Compound & Functional & Shortest Be-O distance (centre to ligand) [Å] & Longest Be-O distance (centre to ligand) [Å] & Intrinsic atomic orbital charge on the central Be [e] & Bader charge on the central Be [e] & Distance between the two central atoms [Å] \\
\hline
gaseous [Be(OtBu)2]2 & PBE0-D3(BJ) & 1.446 & 1.593 & 1.62 & 1.74 & 2.219 \\